Task: estimate the DFT (r2SCAN) result for Zr₂Al₃(010) surface (space group Fdd2) (top layer a half-occupied layer of Al, then Zr).
Answer: displacement of surface aluminum atoms away from the middle of the slab -0.02 Å

Q: What does hybrid DFT (HSE06) give for an O dopant on a N site in C₄H₆N₈S₂ (space group P2₁/c) (on the 4e position, fractional coordinates 0.07, 0.72, 0.49)?
A: The transition level ε(1+/0) measured from the VBM is 0.93 eV, the donor ionization energy (1+/0) is 3.63 eV, the acceptor ionization energy (0/1-) is 2.93 eV and the transition level ε(0/1-) measured down from the CBM is 1.63 eV.

Task: estimate the DFT (r2SCAN) result for a disordered solid solution of Cr₀.₂₇₈V₀.₇₂₂Si₂ (space group P6₂22).
Answer: mean separation between nearest-neighbor vanadium and silicon atoms 2.55 Å and mean separation between nearest-neighbor chromium and silicon atoms 2.54 Å

Q: What does r²SCAN+rVV10 give for ZnInGeAs₃(201̄) surface (space group Cm) (top layer As, then Zn and, on the other side, top layer In, then As)?
A: The γ_avg is 0.81 J m-2 and the mean direction-averaged surface stress (tensile positive) is 0.7 N/m.

Q: What does DFT (r2SCAN) give for the (111) surface of LaAg2In (space group Fm-3m) (ending in half a plane of Ag over La and, on the other side, ending in half a plane of Ag over In)?
A: The γ_avg is 1.03 J m-2 and the mean direction-averaged surface stress (tensile positive) is 1.6 N/m.

Q: What does DFT (r2SCAN) give for the (210) surface of NbPdSi (space group Pnma) (ending in Si over Nb)?
A: The workfunction is 4.66 eV.

Task: estimate the r²SCAN+rVV10 result for Sr₂IBr₃ (space group R3̄m).
Answer: V/N 38.7 A^3/atom

Q: What does r²SCAN+U give for a disordered solid solution of YMn₀.₇₅Ti₀.₂₅O₃ (space group Pnma)?
A: The heat of formation is -3.22 eV atom⁻¹.

Task: estimate the hybrid DFT (HSE06) result for a Si vacancy in sinoite (Si₂N₂O) (remark: a lower state of v_Si(+1) may be missing; v_Si can rearrange into a lower defect; shallow levels aren't counted).
Answer: maximum stable charge 1 e

Task: estimate the r²SCAN with HSE06 band edges result for a H interstitial in KAuS₅ (space group Ibam).
Answer: zero-phonon line energy E_ZPL for capture of a hole by the defect with charge -1 1.36 eV, lattice relaxation energy for hole capture by the -1 charge state 0.29 eV, photoluminescence peak energy for radiative recombination of a valence-band hole with the defect in charge state -1 1.07 eV and PL FWHM (300 K, hole capture, initial charge -1) 0.37 eV

Task: estimate the r²SCAN with HSE06 band edges result for a Te vacancy in BaMgTe₂O₇ (space group Ama2) (4b site (0.25, 0.43, 0.26), under growth conditions most favorable to the defect) (remark: further charges may be stable).
Answer: defect formation energy at mid-gap 4.91 eV

Task: estimate the r²SCAN with HSE06 band edges result for a Hf vacancy in RbLiHfS₃ (space group Cmcm) (remark: further charges may be stable).
Answer: transition level ε(2+/0) measured from the VBM 0.68 eV, transition level ε(2+/0) measured down from the CBM 1.83 eV, transition level ε(0/4-) measured from the VBM 1.41 eV and transition level ε(0/4-) measured down from the CBM 1.10 eV

Q: What does DFT (r2SCAN) give for a dilute Mo impurity in PrPdZn (space group P6̄2m) (remark: it replaces Pd)?
A: The solution enthalpy at the solid solubility limit is 1.35 eV and the volume difference relative to the pure host is 0.9 Å³ per solute atom.

Q: What does r²SCAN with HSE06 band edges give for P on S's site in AgScS2 (space group P-3m1) (in the growth that favours it most)?
A: The defect formation energy ΔHD,q (q = 0, EF = EV) is 2.62 eV and the defect formation energy ΔHD,q (q = -1, EF = EV) is 3.12 eV.

Task: estimate the DFT (r2SCAN) result for interstitial P diffusion in AlN (charge state -1).
Answer: barrier to long-range migration in three dimensions 1.42 eV

Task: estimate the r²SCAN with HSE06 band edges result for the Zn self-interstitial in ilmenite-type ZnGeO₃ (space group R3̄) (remark: further charges may be stable).
Answer: transition level ε(2+/1+) measured from the VBM 4.35 eV, transition level ε(2+/1+) measured down from the CBM 0.07 eV, transition level ε(1+/0) measured from the VBM 4.40 eV and donor ionization energy (1+/0) 0.02 eV